Computed values

Crystal & Space group & Case & Theory & Remark & Result \\
\hline
Hf3Rh2In3 & P31m & - & r2SCAN+SOC & - & density of states within about 0.4 eV of the Fermi level 0.414 states/eV per atom \\
Sr$_{2}$ZnAl$_{3}$ & Cm, No. 8 & La substituting for Sr (site 2 of 2), 1/8 substitution & r2SCAN & - & density of states within about 0.4 eV of the Fermi level 0.360 states/eV per atom \\
Ti$_{2}$WNb$_{2}$C$_{5}$ & R3m, No. 160 & - & r2SCAN & - & density of states within about 0.4 eV of the Fermi level 0.310 states/eV per atom \\
Mn$_{2}$Pd$_{3}$Ag$_{5}$Au & Cm, No. 8 & - & PBEsol & - & density of states within about 0.4 eV of the Fermi level 0.402 states/eV per atom; spin polarisation near the Fermi level -27.76 %; largest spin moment on one atom 4.064 μB; energy of mixing from Mn2Pd3Au6 and Mn2Pd3Ag6 in the C2/m structure -2.464 meV/atom \\
RhP3 & Im-3 & neutral Ar interstitial, 32-atom cell & TASK & - & density of states within about 0.4 eV of the Fermi level 0.105 states/eV per atom \\
Ca$_{2}$PdAl$_{3}$ & R$\bar{3}$m, No. 166 & neutral Al-site vacancy, 24-atom host supercell & HLE17 & - & density of states within about 0.4 eV of the Fermi level 0.501 states/eV per atom \\
ordered HfTe$_{1.5}$Se$_{1.5}$ & Pm, No. 6 & - & optB86b-vdW & doubtful & density of states within about 0.4 eV of the Fermi level 0.252 states/eV per atom \\
NbVMo$_{6}$ & Amm2, No. 38 & Hf substituting for Nb, 1/4 substitution & LDA & - & density of states within about 0.4 eV of the Fermi level 0.565 states/eV per atom \\
ordered BaMg$_{1.5}$Zn$_{0.5}$ & R$\bar{3}$m, No. 166 & Cu substituting for Mg, 1/12 substitution & PBEsol & - & density of states within about 0.4 eV of the Fermi level 0.888 states/eV per atom \\
Pt$_{5}$NiGe$_{3}$ & Cm, No. 8 & - & r2SCAN & - & density of states within about 0.4 eV of the Fermi level 0.263 states/eV per atom \\
HfNi$_{2}$Si$_{3}$ & C2/m, No. 12 & - & vdW-DF3-opt2 & - & density of states within about 0.4 eV of the Fermi level 0.352 states/eV per atom \\
Zr$_{2}$IrCo & P4/mmm, No. 123 & Nb substituting for Zr, 1/16 substitution & HSE06 & not the ground state & density of states within about 0.4 eV of the Fermi level 0.404 states/eV per atom; spin polarisation near the Fermi level 37.99 %; net spin moment of the cell 15.79 μB; largest spin moment on one atom 1.918 μB \\
Hf2Zr2O & P4/mmm & neutral Hf vacancy (14-fold site), 40-atom cell & BEEF-vdW & - & density of states within about 0.4 eV of the Fermi level 0.851 states/eV per atom \\
Zr$_{3}$Pd$_{2}$Zn & P4mm, No. 99 & - & r2SCAN+SOC & - & density of states within about 0.4 eV of the Fermi level 0.762 states/eV per atom \\
FeIr3 & P4/mmm & - & r2SCAN & - & density of states within about 0.4 eV of the Fermi level 0.913 states/eV per atom; largest spin moment on one atom 3.212 μB \\
Ca$_{2}$Pd$_{6}$Sb & C2/m, No. 12 & - & HISS & - & density of states within about 0.4 eV of the Fermi level 0.355 states/eV per atom \\
InGa3AsSb3 & R3m & neutral Ga-on-In antisite, 32-atom cell & optB88-vdW & - & density of states within about 0.4 eV of the Fermi level 0.072 states/eV per atom \\
Ca$_{4}$Cu$_{3}$Al & Pmm2, No. 25 & - & HSE06 & - & density of states within about 0.4 eV of the Fermi level 0.536 states/eV per atom \\
MgPtPdAg & Pmmm, No. 47 & neutral Mg-on-Pd antisite defect, 32-atom host supercell & HISS & - & density of states within about 0.4 eV of the Fermi level 0.218 states/eV per atom \\
Sr2ScRuO6 & C2/m, No. 12 & neutral missing strontium atom, supercell of 30 atoms & PBEsol & not the ground state; doubtful: the moment doesn't fit the electron count, so bands are partly filled on this k-mesh & density of states within about 0.4 eV of the Fermi level 0.371 states/eV per atom; spin polarisation near the Fermi level 15.63 %; net spin moment of the cell 2.16 μB; largest spin moment on one atom 1.047 μB \\
Zr5Ru & P4/mmm & neutral Zr vacancy (site 1 of 3), 24-atom cell & r2SCAN+SOC & doubtful: the average over energy may be far from the value at the Fermi level itself, and can even change the other way & density of states within about 0.4 eV of the Fermi level 1.068 states/eV per atom \\
AgInSe2 & R-3m & As substituting for In, 1 in 7 & PBEsol & - & density of states within about 0.4 eV of the Fermi level 0.283 states/eV per atom \\
In2BNP2 & P3m1 & neutral O interstitial, 24-atom cell & vdW-DF-cx & - & density of states within about 0.4 eV of the Fermi level 0.095 states/eV per atom \\
Nb$_{2}$W$_{2}$S$_{5}$Se$_{3}$ & Pm, No. 6 & Sb substituting for Se (site 1 of 3), 1/6 substitution & rVV10 & - & density of states within about 0.4 eV of the Fermi level 0.539 states/eV per atom \\
HfTaNi$_{6}$ & P$\bar{6}$m2, No. 187 & Al substituting for Ni (site 1 of 2), 1/18 substitution & HSE06 & - & density of states within about 0.4 eV of the Fermi level 0.291 states/eV per atom \\
ordered Hf$_{0.5}$Ti$_{0.5}$Ga & P4/mmm, No. 123 & - & r2SCAN & - & density of states within about 0.4 eV of the Fermi level 0.613 states/eV per atom \\
CuAuSn & I4/mmm, No. 139 & In substituting for Au, 1/10 substitution & r2SCAN+D3(BJ)-ATM & - & density of states within about 0.4 eV of the Fermi level 0.296 states/eV per atom \\
LaYBiTe & R3m, No. 160 & neutral Y-site vacancy, 52-atom host supercell & r2SCAN & - & density of states within about 0.4 eV of the Fermi level 0.389 states/eV per atom \\
bcc Au & - & - & PBEsol & - & density of states within about 0.4 eV of the Fermi level 0.278 states/eV per atom \\
CoNi$_{2}$CuPt & C2, No. 5 & - & PBEsol & - & density of states within about 0.4 eV of the Fermi level 1.210 states/eV per atom; spin polarisation near the Fermi level -52.40 %; largest spin moment on one atom 1.753 μB; energy of mixing from CoNi2Cu2 and CoNi2Pt2 in the Imm2 structure -13.16 meV/atom \\
Mg$_{14}$CrGa & P$\bar{6}$m2, No. 187 & neutral Mg-site vacancy (next to 2 Ga and 10 Mg), 32-atom host supercell & PBEsol & - & density of states within about 0.4 eV of the Fermi level 0.429 states/eV per atom; spin polarisation near the Fermi level -7.04 %; largest spin moment on one atom 3.871 μB \\
NbSi$_{4}$C$_{5}$ & R3m, No. 160 & neutral C-site vacancy (site 4 of 5), 40-atom host supercell & PBEsol & doubtful: the average over energy may be far from the value at the Fermi level itself, and can even change the other way & density of states within about 0.4 eV of the Fermi level 0.244 states/eV per atom \\